Q: What does r2SCAN+rVV10 give for the (001) surface plane of KPd₂TlAl (space group I4/mmm)?
A: The electron work function is 2.08 eV.

Q: What does PBE-D3 give for AlY[Ir(CN)6]2?
A: The bulk modulus under hydrostatic strain is 26.9 GPa, the E_b(H₂O) is 51.3 kJ/mol and the ρ_calc is 2.46 g/cm3.